Computed values

| compound | symmetry | system | theory | remark | result | experiment |
|---|---|---|---|---|---|---|
| monoclinic Ga16Ni7SeS32 | C2/m | - | r²SCAN+rVV10 | - | formation energy -0.7 eV per atom | - |
| triclinic SnZnCu2Se3S | P1 | - | r²SCAN | - | density 5.42 g/cm³; energy above competing phases 16 meV/atom; cohesive energy 3.38 eV/atom | - |
| Cs4TaIn5P8 | I222 | - | HSE06 | - | calculated band gap 1.9 eV | - |
| TcSi | Pm-3m | (210) surface | r²SCAN | - | surface energy 2.2 J/m² | - |
| trigonal Nd6PbGe2S14 | P3 | - | r²SCAN | 4f moments left out | magnetic moment 0.0 μB per atom | - |
| OsSbS | P21/c | - | r²SCAN+rVV10 | - | density 10.28 g/cm³; energy above competing phases -50 meV/atom; cohesive energy 5.11 eV/atom | density = 10.35 g/cm³ (arsenopyrite type, 298 K, X-ray density) |
| orthorhombic NbSi2 (niobium disilicide) | C222 | (001) facet, slab: large | the study of adsorption in BEEF-vdW (on RPBE's structures) | - | spread of the adsorption energy of F over BEEF-vdW's ensemble 0.25 eV | - |
| tetragonal barium strontium calcium silicide (Ba5Sr3Ca8Si8) | P4mm | - | the study of doping limits (r²SCAN+rVV10, against HSE06's band edges) | - | n-type doping limit below the conduction-band bottom -0.87 eV | - |
| tetragonal Ca8Ba4Rb3Si5As2 | P4/mmm | - | r²SCAN+rVV10 | - | density 3.04 g/cm³; energy above competing phases 49 meV/atom; cohesive energy 3.33 eV/atom; states at Fermi level 0.07 per eV per atom | - |
| Fe3Co4Si | Im-3m | dilute Cu solute | r²SCAN | - | heat of solution of Cu 0.28 eV; heat of solution of Cu at saturation 0.28 eV; change of volume by one atom of Cu -0.7 Å³; excess of the heat at saturation over that from the element 0.00 eV | - |
| monoclinic cesium niobium oxide (CsNb4O10) | C2/m | - | r²SCAN | - | bulk modulus 35 GPa | - |
| orthorhombic calcium zinc silicide (Ca4ZnSi3) | Imm2 | - | r²SCAN | - | magnetic moment 0.0 μB per atom | - |